With rev-vdW-DF2//r2SCAN+rVV10, we obtain for the reaction Mo(PhEt)2 → Mo(PhEt)* + PhEt (Mo(PhEt)2 = bis(ethylbenzene)molybdenum) on amorphous HfO2 with 6.7 OH/nm² (1.19 nm² periodic slab model) (remark: not checked against measurements; one patch of a glass that a learned potential made) a reaction energy (from the separated reactants to the adsorbed products) of 0.21 eV, a reaction energy (from the separated reactants to the separated products) of 0.83 eV and a desorption energy of the gaseous product of 0.61 eV.
Calculations on RuO4 adsorbed on a full inhibitor layer of 1-octanethiol (bound by OctSH → C8H17S* + ½ H2; 6.1 per nm²), less one molecule per cell, on pristine Cu(111) (1.48 nm² periodic slab model) with r2SCAN+rVV10 (remark: not checked against measurements) yield a molecular adsorption energy (negative if bound) of -3.18 eV.
With transition-state theory on r2SCAN+rVV10, we obtain for the reaction [C6H6N]* + AlHMe2 → Me* + [C6H6N]AlHMe* (AlHMe2 = hydridodimethylaluminium) at a full inhibitor layer of aniline (bound by aniline → C6H6N* + ½ H2; 4.5 per nm²), less one molecule per cell, on bare TiN(100) surface (1.78 nm² supercell, gas pressure 10 Pa) (remark: not checked against measurements; a lower path may exist; from a constrained structure, not a true saddle; in the adsorbed product the ligand only bridges to the surface; its electronic state is in doubt; the top may be a constrained point on the way into the layer; the top of the way in, as none of the reaction's own was located; with estimated vibrations) a log10 of the reverse rate constant in s⁻¹ (250 °C) of 2.9.
With rev-vdW-DF2//r2SCAN+rVV10, we obtain for the reaction C4H7O2* + H2O → nPrCOOH + OH* at a full inhibitor layer of butanoic acid (bound by nPrCOOH → C4H7O2* + ½ H2; 6.3 per nm²) on bare Ru(0001) (1.57 nm² cell) (remark: r2SCAN+rVV10 missed its lab check on layers' densities and losses; the saddle may be that of another motion) a transition-state energy (relative to the separated reactants) of 0.34 eV.
With transition-state theory on r2SCAN+rVV10, we obtain for H2 adsorbed on a full inhibitor layer of benzenethiol (bound by PhSH → C6H5S* + ½ H2; 2.0 per nm²) on pristine W(110) (1.48 nm² periodic slab model) (remark: this method missed its lab check on layers' densities and losses) a log10 of the prefactor of molecular desorption in s⁻¹ (250 °C) of 12.4, a log10 of the rate constant of molecular desorption in s⁻¹ (150 °C) of 12.7, a log10 of the rate constant of molecular desorption in s⁻¹ (250 °C) of 12.6, a log10 of the rate constant of molecular desorption in s⁻¹ (350 °C) of 12.6 and a log10 of the rate constant of molecular desorption in s⁻¹ (450 °C) of 12.5.
Calculations on the reaction MoCl5 → MoCl4(Cl)* + Cl* (in which the surface's Si-Cl bond parts, with what it took from the surface in brackets) on α-cristobalite SiO2(101) surface with 4.9 Cl atoms per nm² (1.63 nm² periodic slab model) with r2SCAN+rVV10 yield a Cl-Si distance at the transition state (a bond that the reaction forms) of 2.24 Å, a Si-Cl distance at the transition state (a bond that the reaction breaks) of 2.82 Å, a lower bound on the transition state's imaginary frequency of 122 cm-1 and a zero-point correction to the transition-state energy (relative to the separated reactants) of 0.01 eV.
With r2SCAN+rVV10, we obtain for the reaction MoF6 → MoF5* + F* at a full inhibitor layer of (dimethylamino)trimethylsilane (bound by SiMe3(NMe2) + H* → SiC3H9* + C2H7N; 2.7 per nm²) on amorphous Al2O3 with 7.2 OH/nm² (1.11 nm² periodic slab model) (remark: not checked against measurements; one patch of a glass that a learned potential made; the slab has a lower form) a shift of the transition-state energy by the inhibitor (inhibited less uninhibited surface, each at its best site) of 2.65 eV.
With transition-state theory on ωB97M-V//r2SCAN+rVV10, we obtain for (cyclopentadienyl)tris(dimethylamido)hafnium adsorbed on Si(100)-2×1 fully covered by H–Si–Si–OH dimers with the same orientation along the row (1.18 nm² periodic slab model) (remark: not checked against measurements) a Arrhenius activation energy of molecular desorption (250 °C) of 0.96 eV, a log10 of the rate constant of molecular desorption in s⁻¹ (150 °C) of 9.2, a log10 of the rate constant of molecular desorption in s⁻¹ (250 °C) of 11.4 and a log10 of the rate constant of molecular desorption in s⁻¹ (350 °C) of 12.9.
Calculations on the reaction MoO2Cl2 → MoOCl2* + O* at a full inhibitor layer of (dimethylamino)trimethylsilane (bound by SiMe3(NMe2) → SiC5H14N* + ½ H2; 0.9 per nm²) on bare Pnma-NiSi(010) (b < a, c) (1.13 nm² supercell, gas pressure 10 Pa) with transition-state theory on optB88-vdW//r2SCAN+rVV10 (remark: not checked against measurements; from a constrained structure, not a true saddle; the product can fall back, so it assumes a further step that takes 1 s; the slab has a lower form; with estimated vibrations) yield a log10 of the net rate per site in s⁻¹, ignoring competing reactions (250 °C) of 2.7, a log10 of the net rate per site in s⁻¹, ignoring competing reactions (400 °C) of 2.1 and a log10 of the net rate per site in s⁻¹, ignoring competing reactions (550 °C) of 1.5.
Calculations on the reaction CoCp2 → C10H9Co* + H* (by C-H scission; CoCp2 = bis(cyclopentadienyl)cobalt) at a full inhibitor layer of butanethiol (bound by BuSH → C4H9S* + ½ H2; 6.1 per nm²), less one molecule per cell, on pristine Co(0001) (1.47 nm² supercell, gas pressure 10 Pa) with transition-state theory on r2SCAN+rVV10 (remark: not checked against measurements; a higher saddle may lie on the way; an unconfirmed saddle; with estimated vibrations) yield a Arrhenius activation energy of the reaction from the adsorbed state (250 °C) of 1.23 eV, a log10 of the prefactor of the reaction from the adsorbed state in s⁻¹ (250 °C) of 11.2, a log10 of the rate constant of the reaction from the adsorbed state in s⁻¹ (250 °C) of -0.6, a log10 of the reverse rate constant in s⁻¹ (250 °C) of 8.1 and a log10 of the reaction probability per collision (250 °C) of -13.1.
With optB88-vdW//r2SCAN+rVV10, we obtain for the reaction Hf(NMe2)4 → Hf(NMe2)3* + NMe2* (Hf(NMe2)4 = tetrakis(dimethylamido)hafnium) at a full inhibitor layer of acetic acid (bound by AcOH + OH* → C2H3O2* + H2O; 4.1 per nm²), less one molecule per cell, on amorphous MoO3 with 4.1 OH per nm² (a model of molybdenum's native oxide) (1.46 nm² cell) (remark: not checked against measurements; a structure isn't fully relaxed; from a constrained structure, not a true saddle; one patch of a glass that a learned potential made; the reference layer relaxed to a lower form) a shift of the transition-state energy by the inhibitor (inhibited less uninhibited surface, each at its best site) of -0.12 eV.
Calculations on tris(acetylacetonato)iridium adsorbed on amorphous Si3N4 with 4.3×10¹⁴ cm⁻² NH2 and 4.3×10¹⁴ cm⁻² NH (2.33 nm² supercell, gas pressure 10 Pa) with transition-state theory on r2SCAN+rVV10 (remark: not checked against measurements; one patch of a glass that a learned potential made; the slab has a lower form) yield a log10 of the equilibrium fractional coverage by the intact molecule, ignoring reactions (250 °C) of -5.9.